Computed values

We ran DFT (PBEsol) on the neutral iron vacancy (VFe) in L12 Pt₃Fe (32-atom simulation cell) and found that its D(E) averaged from about 0.4 eV below to about 0.4 eV above E_F is 0.933 states/eV per atom, its spin polarization P close to the Fermi level is -22.86 %, its M_tot per cell is 29.42 μB and its max. atomic spin moment m_s is 3.301 μB.

We ran DFT (r2SCAN) on the (001) surface of Ag1 Al3 in P2/c (d_slab = 12.1 Å) and found that its surface energy is 0.79 J/m^2.